Computed values

LaIrPd (Imma, No. 74) by DFT-r2SCAN -> θ_D from elastic constants 237.7 K
Sc4BiTe2Se (P2/m, No. 10), neutral Bi on the Sc site (next to 2 Bi, 1 Se and 3 Te), 32 atoms/cell by DFT-PBEsol (remark: doubtful: this method may have relaxed the cell to another structure than the given one) -> N(E) within ~0.4 eV of E_F 0.565 states/eV per atom
BSe (boron monoselenide) (Fmm2, No. 42) by PET-MAD-S 1.6+D3(BJ) (machine-learned potential) -> volume 16.0 Å3/atom
BaSrCuGe, (11-20) film, about 9 Å thick (on the ordered crystal's own axes), with La for the outermost Ba by DFT (LDA) -> calculated band gap 0.00 eV
MgLa2Pt3Zn4 (C222, No. 21), Hg dopant on a Zn site (site 1 of 3), substitution level 1/12 by DFT-PBEsol -> substitution energy E_sub 0.42 eV
Cu6SnWSe8 (I-4m2, No. 119), Hg dopant on a Cu site, substitution level 1/12 by DFT-PBEsol -> lattice parameter a 8.001 Å, lattice parameter c 11.31 Å, doped-site bond distance d_avg, averaged over the 4 nearest neighbours 2.653 Å, relative change in volume per atom 3.173 %
Sr5Cu2O8 (I4/mmm), Ba substituting for Sr (site 2 of 2), 1 in 15 by r2SCAN+rVV10+SOC -> substitution energy E_sub 0.66 eV
Al2PAs (Pca21), (100) surface, 3.4 Å film by sX-LDA (remark: doubtful: it includes the strain energy of another functional's geometry) -> surface energy γ 0.58 J/m^2
SrMgPtGa2 (Imm2, No. 44), (100) slab, 8.7 Å thick film by DFT-r2SCAN -> E_vac − E_F 3.64 eV
SrIrIn2 (Cmcm, No. 63), (001) slab, 8.0 Å thick film by DFT (LDA) -> E_vac − E_F 3.74 eV
Si4C3Ge (Amm2), As substituting for Ge, 1 in 4 by DFT-r2SCAN -> N(E) within ~0.4 eV of E_F 0.097 states/eV per atom
Ta6W6S12SbTe11 (P31m, No. 157) by DFT (LDA) -> N(E) within ~0.4 eV of E_F 0.496 states/eV per atom
Ba4Cu8Te5Se3 (Pm, No. 6) by MACE-MPA-0 (machine-learned potential) -> bulk modulus K 49 GPa
MgY4Te5 (I4/m) by HISS -> calculated band gap 0.00 eV
MgIn6Sn2 (P-3m1), (11-20) surface, 5.2 Å film by DFT-PBEsol (remark: doubtful) -> E_vac − E_F 4.25 eV
Hf2MnRh (P4/mmm, No. 123), Fe dopant on a Mn site, substitution level 1/8 by r2SCAN+rVV10 -> N(E) within ~0.4 eV of E_F 0.340 states/eV per atom